bare Ru(0001), (cyclopentadienyl)tris(dimethylamido)hafnium adsorbed on a full inhibitor layer of trimethylamine (bound by NMe3 → C3H8N* + ½ H2; 3.2 per nm²), 1.57 nm² cell / optB88-vdW//r2SCAN+rVV10 (remark: not checked against measurements) / molecular adsorption energy (negative if bound) -0.99 eV
amorphous Al2O3 with 7.2 OH per nm², Mo(CO)6 adsorbed on a full inhibitor layer of bis(dimethylamino)dimethylsilane (bound by SiMe2(NMe2)2 + H* → SiC4H12N* + C2H7N; 1.8 per nm²), 1.11 nm² cell / HSE06-D3(BJ)//r2SCAN+rVV10 (remark: not checked against measurements; one patch of a glass that a learned potential made; the slab has a lower form) / molecular adsorption energy (negative if bound) -0.59 eV
pristine Cu(111), methoxo(methyl)bis(methylcyclopentadienyl)hafnium adsorbed on a full inhibitor layer of pyridine (bound by pyridine → C5H4N* + ½ H2; 4.7 per nm²), less one molecule per cell,, 1.48 nm² of surface per supercell / r2SCAN+rVV10 (remark: not checked against measurements) / molecular adsorption energy (negative if bound) -1.01 eV
bare W(110), (cyclopentadienyl)trimethoxohafnium adsorbed, 1.13 nm² cell / r2SCAN+rVV10 / molecular adsorption energy (negative if bound) -3.86 eV
methylated amorphous SiO2 (a model of SiOCH), with 2.8 Si-CH3 and 1.4 OH per nm², bis(2,4-dimethylpentadienyl)ruthenium adsorbed, 1.45 nm² cell / r2SCAN+rVV10 (remark: not checked against measurements; one patch of a glass that a learned potential made; the slab may have a lower form) / molecular adsorption energy (negative if bound) -0.93 eV
pristine Mo(110), trichloro(propyl)silane adsorbed, 1.12 nm² of surface per supercell / rev-vdW-DF2//r2SCAN+rVV10 (remark: this method missed its lab check on desorption) / molecular adsorption energy (negative if bound) -0.88 eV
a-Si$_3$N$_4$ with 4.3 NH$_2$/nm² and 4.3 NH/nm², 1,2,4-triazole adsorbed, 1.16 nm² of surface per supercell / r2SCAN+rVV10 (remark: not checked against measurements; one patch of a glass that a learned potential made; the slab has a lower form) / molecular adsorption energy (negative if bound) -1.09 eV
bare TiN(100) surface, pyrrole adsorbed, 1.16 nm² of surface per supercell / RPBE//r2SCAN+rVV10 (remark: not checked against measurements) / molecular adsorption energy (negative if bound) 0.25 eV
amorphous TiO$_2$ with 4.1 OH per 100 Å² of surface, MoCl5 adsorbed on a full inhibitor layer of (dimethylamino)trimethylsilane (bound by SiMe3(NMe2) + H* → SiC3H9* + C2H7N; 3.4 per nm²), less one molecule per cell,, 1.46 nm² of surface per supercell / rev-vdW-DF2//r2SCAN+rVV10 (remark: not checked against measurements; one patch of a glass that a learned potential made) / molecular adsorption energy (negative if bound) -0.75 eV
amorphous HfO$_2$ with 6.7 OH per 100 Å² of surface, H2 adsorbed on a full inhibitor layer of 3-hexyne (bound by hexyne + H* → C6H11*; 2.5 per nm²), 1.19 nm² of surface per supercell / rev-vdW-DF2//r2SCAN+rVV10 (remark: r2SCAN+rVV10 missed its lab check on layers' densities and losses; one patch of a glass that a learned potential made) / molecular adsorption energy (negative if bound) -0.08 eV